First-principles data

| compound | symmetry | case | method | remark | result |
|---|---|---|---|---|---|
| wurtzite GaN | P63mc | Re on Ga's site, net spin 2 μB at charge +2 and 1 μB at charge +1 | r2SCAN | - | mass-weighted displacement ΔQ between the charge states (+2/+1) 2.08 amu^½ Å; largest displacement of an atom between the charge states (+2/+1) 0.12 Å |
| ZrO₂, polar orthorhombic phase (Pca21) | - | (001) orientation, -3% biaxial strain, uniform P reversal, SA pathway (O across the cation planes) via Pbcm | PBEsol | not checked against measurements | switching barrier 120.6 meV per formula unit; spontaneous polarization (half the charge switched along c) 63.8 μC/cm² |
| amorphous InGaZnO_x (In/Ga/Zn molar ratio 3/2/1) | - | O atom (neighbours In at 2.06 Å (which has 4 O), In at 2.15 Å (4 O), In at 2.24 Å (6 O); 3.65 Å from the defect) at an O vacancy holding one H (charge 0; as H on metal; the missing O was bonded to 1 In, 2 Ga and 1 Zn; nearest metals In at 1.8 Å, Ga at 2.0 Å, Zn at 2.2 Å, Ga at 2.5 Å and Ga at 3.5 Å) | r2SCAN | not checked against measurements; a learned potential made the glass; it may ionize in a larger cell; this form is never the stable one in HSE06 | isotropic ¹⁷O hyperfine coupling -46.9 MHz; principal ¹⁷O hyperfine value (smallest in size) -36.5 MHz; principal ¹⁷O hyperfine value (middle in size) -36.8 MHz; principal ¹⁷O hyperfine value (largest in size) -67.6 MHz |
| product complex for the gas-phase ligand-exchange reaction RhCl(PF₃)₂ + Al(CH₃)₃ → Rh(CH₃)(PF₃)₂ + Al(CH₃)₂Cl | - | singlet spin state | PBE0-D3(BJ)//ωB97X-D3(BJ) | not checked against measurements | enthalpy at 298 K relative to the separated reactants -185.0 kJ/mol |